Simulation summary

According to PBEsol on rescaled r²SCAN geometries, the C-O interstitial pair in Mo (Im$\bar{3}$m) (108-site supercell, 3.81 Å apart, sharing 1 host neighbour, C beside 6 Mo, O beside 4 Mo) (remark: not checked against measurements; the interaction reaches far, so further shells and periodic images may matter) has a binding energy (positive if they attract) of 0.348 eV.
At the RPBE on rescaled r²SCAN geometries level, the Ge_Cu + O_i defect complex in Cu (Fm$\bar{3}$m) (108-site supercell, 3.23 Å apart, sharing 3 host neighbours, O beside 6 Cu) (remark: not checked against measurements; may not be converged with the k-mesh) shows a binding energy (positive if they attract) of 0.017 eV.
According to DFT-r2SCAN, the chlorine-fluorine complex with each atom occupying its own ruthenium vacancy in an off-centre position in Ru (P6$_3$/mmc) (96-site supercell, 2.94 Å apart, on lattice sites 3.79 Å apart, sharing no host neighbours, Cl beside 3 Ru, F beside 3 Ru) (remark: this method missed its lab check on indium's pairs in Cu and Ag; may include binding to the vacancies beside the guests) has a binding energy (positive if they attract) of 0.257 eV.
At the PBEsol on rescaled r²SCAN geometries level, the F-N complex (off-center substitutional F at the Al site, interstitial N) in Al (Fm$\bar{3}$m) (108-site supercell, 2.74 Å apart, sharing 1 host neighbour, F beside 3 Al, N beside 4 Al) (remark: not checked against measurements; may include binding to the vacancy beside F; the interaction reaches far, so further shells and periodic images may matter) shows a binding energy (positive if they attract) of 0.277 eV.